DFT results

At the DD-r²SCAN level, the v(O)–Sn(Si) center in alpha-quartz SiO2 [P3221, no. 154] (net spin moment: 1 μB for charge +1, 0 μB for charge 0) (remark: one charge is never the lowest (negative U); one vibration describes it poorly; such values missed their lab check) shows a mean number of phonons emitted (Huang–Rhys factor) on relaxing in charge state +1 from the charge 0 geometry of 42, an effective vibrational energy ħΩ of the charge +1 state along the +1/0 configuration coordinate of 55 meV, a mean number of phonons emitted (Huang–Rhys factor) on relaxing in charge state 0 from the charge +1 geometry of 60, an effective vibrational energy ħΩ of the charge 0 state along the +1/0 configuration coordinate of 39 meV, an emission FWHM at 0 K for electron capture in charge state +1 of 0.48 eV and a full width at half maximum of the emission band at 0 K for hole capture at charge 0 of 0.55 eV.
At the HSE06 level, S(O) in monoclinic HfO2 (O site in a shell of 3 Hf, mean radius 2.08 Å, charge states +8 and +7 with net moments of 0 μB and 1 μB respectively) (remark: it has rearranged away from the named sites; the same atoms are lower as another defect; one charge is never the lowest (negative U); an unsure charge correction; one vibration describes it poorly; such values missed their lab check) shows a mean number of phonons emitted (Huang–Rhys factor) on relaxing in charge state +8 from the charge +7 geometry of 86, an effective vibrational energy ħΩ of the charge +8 state along the +8/+7 configuration coordinate of 33 meV, a mean number of phonons emitted (Huang–Rhys factor) on relaxing in charge state +7 from the charge +8 geometry of 82 and an effective vibrational energy ħΩ of the charge +7 state along the +8/+7 configuration coordinate of 31 meV.